Simulation summary

Calculations on Sr2Sc3InO8 in Cm, monoclinic (+1.5% equibiaxial strain in (100)) with r²SCAN yield an energy relative to the unstrained cell of 4.805 meV/atom and a mean in-plane stress, positive in tension of 3.932 GPa.

Calculations on Mg3BN3 in P4/mmm, tetragonal (-1.5% equibiaxial strain in (001)) with PET-OMat-S (machine-learned potential) yield an energy relative to the unstrained cell of 3.885 meV/atom and a mean in-plane stress, positive in tension of -3.941 GPa.